compound, symmetry, case, functional, calculated band gap [eV]
Ni3CoSi4 (100) surface, "P2_1/m, no. 11", 7.7 Å film, vdW-DF-cx, 0.0